Simulation summary

* Cu3AsS2Se2 in C2, Sn atom occupying an As lattice site, 1 of 4 replaced: DFT (r2SCAN) density of states within about 0.4 eV of the Fermi level 0.344 states/eV per atom
* VRu2Zn in Fm-3m, neutral Ru on the Zn site, supercell size: 32 atoms: r2SCAN+D3(BJ)-ATM density of states within about 0.4 eV of the Fermi level 0.660 states/eV per atom, spin polarisation near the Fermi level -0.59 %, net spin moment of the cell 2.821 μB, largest spin moment on one atom 1.228 μB
* TaWGeSi3 in P4mm, neutral Si vacancy (next to 1 Ge, 4 Si, 1 Ta and 4 W), supercell size: 24 atoms: hybrid DFT (HSE06) density of states within about 0.4 eV of the Fermi level 0.280 states/eV per atom
* NbVNi6 in P-6m2: HSEsol density of states within about 0.4 eV of the Fermi level 0.361 states/eV per atom, shear modulus (Hill average) 111.9 GPa, Young's modulus (Hill average) 292.5 GPa, highest zone-centre vibration of the computed cell 310.1 cm⁻¹, energy of mixing from VNi3 and NbNi3 in the P63/mmc structure 9.393 meV/atom, Poisson's ratio (Hill average) 0.307
* Pt2Se3Te in Pm: HSE06+D3(BJ) density of states within about 0.4 eV of the Fermi level 0.212 states/eV per atom
* cubic BaNbO3, Sb atom occupying a Nb lattice site, 1 of 8 replaced: DFT (PBEsol) (remark: doubtful: the k-mesh, or the interpolation on it, may be too coarse) density of states within about 0.4 eV of the Fermi level 0.310 states/eV per atom
* MgNi2AuN in P4/mmm, As atom occupying a N lattice site, dopant: As, 16.7%: r2SCAN+rVV10 density of states within about 0.4 eV of the Fermi level 0.538 states/eV per atom
* YPd2Si in P6_3/mmc: DFT (LDA) density of states within about 0.4 eV of the Fermi level 0.517 states/eV per atom
* HfRu2FeC in P4/mmm, neutral Fe vacancy, supercell size: 30 atoms: hybrid DFT (HSE06) density of states within about 0.4 eV of the Fermi level 0.258 states/eV per atom, spin polarisation near the Fermi level -26.09 %, net spin moment of the cell 11.54 μB, largest spin moment on one atom 2.826 μB
* Ca4AuAg2 in R-3m, Pt substituting for Ag, 1 in 8: DFT (r2SCAN) density of states within about 0.4 eV of the Fermi level 0.639 states/eV per atom
* Mg3Pt12Au in P4/mmm: r2SCAN+D3(BJ)+SOC density of states within about 0.4 eV of the Fermi level 0.777 states/eV per atom
* Zr5S8 in R-3m: r2SCAN+D3(BJ) density of states within about 0.4 eV of the Fermi level 0.353 states/eV per atom
* HfV3Ga2N2 in P3m1: hybrid DFT (HSE06) density of states within about 0.4 eV of the Fermi level 0.453 states/eV per atom
* TaW3Se5Te3 in P3m1: rev-vdW-DF2 density of states within about 0.4 eV of the Fermi level 0.278 states/eV per atom
* CoPdNi5 in I4mm, neutral Pd on the Co site, supercell size: 35 atoms: DFT (PBEsol) density of states within about 0.4 eV of the Fermi level 1.388 states/eV per atom, spin polarisation near the Fermi level -62.79 %, net spin moment of the cell 24.38 μB, largest spin moment on one atom 1.765 μB
* Rh15Ir2Pt19 in Cm, mid pair: DFT (PBEsol) density of states within about 0.4 eV of the Fermi level 1.513 states/eV per atom, interaction energy of the pair (negative for attraction) -0.001 eV
* TiCo in Pm-3m, vanadium atom occupying a Ti lattice site, 1 of 16 replaced: DFT (PBEsol) density of states within about 0.4 eV of the Fermi level 1.126 states/eV per atom, spin polarisation near the Fermi level 13.66 %, net spin moment of the cell 12.95 μB, largest spin moment on one atom 1.095 μB
* BaNbP2O8 in P-3m1, Si atom occupying a P lattice site, dopant: Si, 16.7%: BEEF-vdW density of states within about 0.4 eV of the Fermi level 0.349 states/eV per atom
* Ba4Au5Ge3 in Cm, neutral Ge vacancy (next to 3 Au and 1 Ge), supercell size: 36 atoms: DFT (PBEsol) density of states within about 0.4 eV of the Fermi level 0.412 states/eV per atom
* Ta9Re2Si16 in P1, pair in the close arrangement: vdW-DF2 density of states within about 0.4 eV of the Fermi level 0.346 states/eV per atom
* V4W5 in I4/mmm, neutral vanadium on the W site (14-fold site), supercell size: 27 atoms: WC density of states within about 0.4 eV of the Fermi level 0.905 states/eV per atom
* Y2PTe in R-3m, neutral Te vacancy, supercell size: 28 atoms: DFT (LDA) density of states within about 0.4 eV of the Fermi level 0.424 states/eV per atom
* Sc2Ti2Sn2O in I4/mmm, N atom occupying an O lattice site, 1 of 5 replaced: r2SCAN+rVV10+SOC density of states within about 0.4 eV of the Fermi level 0.806 states/eV per atom
* B2 CoGa in Pm-3m, Na substituting for Ga, 1 in 16: MS-PBEl density of states within about 0.4 eV of the Fermi level 0.424 states/eV per atom
* Sc3MnRu2 in P4/mmm: DFT (r2SCAN) density of states within about 0.4 eV of the Fermi level 0.533 states/eV per atom, spin polarisation near the Fermi level -25.97 %, largest spin moment on one atom 3.619 μB
* SnGe2Si4C3 in Cm: DFT (PBEsol) density of states within about 0.4 eV of the Fermi level 0.160 states/eV per atom
* TaSi2 (tantalum disilicide) in P3_212, Mg atom occupying a Si lattice site, 1 of 18 replaced: r2SCAN+SOC density of states within about 0.4 eV of the Fermi level 0.266 states/eV per atom
* Ru3FeGa2 in P4/mmm, Ni atom occupying a Fe lattice site, 1 of 4 replaced: DFT (PBEsol) density of states within about 0.4 eV of the Fermi level 0.823 states/eV per atom, spin polarisation near the Fermi level 6.13 %, net spin moment of the cell 2.693 μB, largest spin moment on one atom 2.404 μB
* Y2Ge in P31m, neutral Ge vacancy (site 1 of 2), supercell size: 27 atoms: hybrid DFT (HSE06) density of states within about 0.4 eV of the Fermi level 0.927 states/eV per atom
* La2Ni3P4 in P-4m2: r2SCAN+rVV10 density of states within about 0.4 eV of the Fermi level 0.384 states/eV per atom
* RhZn2Ga in P6_3/mmc, neutral Rh on the Ga site, supercell size: 32 atoms: HISS density of states within about 0.4 eV of the Fermi level 0.275 states/eV per atom
* Heusler TaCo2Al, Mn atom occupying a Ta lattice site, 1 of 8 replaced: DFT (r2SCAN) density of states within about 0.4 eV of the Fermi level 0.252 states/eV per atom, spin polarisation near the Fermi level 95.43 %, net spin moment of the cell 18 μB, largest spin moment on one atom 3.555 μB